DFT results

Al1 Ni4 P1 Pd1 [#123] / SevenNet-0 (machine-learned potential) (remark: without LO-TO splitting) / highest Γ-point phonon frequency 326 cm⁻¹
VTe₂ (vanadium ditelluride) [#187], (0001)-plane biaxial strain: +1% / rVV10 (remark: without LO-TO splitting) / highest Γ-point phonon frequency 268 cm⁻¹
4H-Ag [P63/mmc] / HSE06 (remark: without LO-TO splitting) / highest Γ-point phonon frequency 151 cm⁻¹
In2 S2 Se1 [#71] / r²SCAN (remark: without LO-TO splitting) / highest Γ-point phonon frequency 316 cm⁻¹
Cu2 S4 Ti1 Zn1 [#121] / AM05 (remark: without LO-TO splitting) / highest Γ-point phonon frequency 413 cm⁻¹
Al6 Ca1 Pd1 [#123], (001)-plane biaxial strain: -0.8% / MACE-MPA-0 (machine-learned potential) (remark: without LO-TO splitting) / highest Γ-point phonon frequency 363 cm⁻¹
Al1 Ga2 In3 N6 [#156] / PET-MAD-S 1.6 (machine-learned potential) (remark: without LO-TO splitting) / highest Γ-point phonon frequency 781 cm⁻¹
CdMg3S4 [R3m], at 0.5 GPa / SevenNet-0 (machine-learned potential) (remark: without LO-TO splitting) / highest Γ-point phonon frequency 353 cm⁻¹
Ni1 O6 Zn5 [#12], [100], [010] shear strain component = +3% / rigid-ion Morse (force field) (remark: without LO-TO splitting) / highest Γ-point phonon frequency 725 cm⁻¹
ordered Sn₀.₅Ge₂.₅C [#35], pressurized to 6 GPa / PET-OMat-S (machine-learned potential) (remark: doubtful: it relaxed to a cell whose proportions differ from the given one's by over 8%; without LO-TO splitting) / highest Γ-point phonon frequency 547 cm⁻¹
Cd3 Se2 Te3 Zn2 [#44], +2% biaxial strain in (010), no Poisson relaxation / r²SCAN (remark: without LO-TO splitting) / highest Γ-point phonon frequency 189 cm⁻¹
Co1 Cr1 Ta2 [#225], using the Ta₂CrRu cell parameters / MACE-MPA-0 (machine-learned potential) (remark: without LO-TO splitting) / highest Γ-point phonon frequency 208 cm⁻¹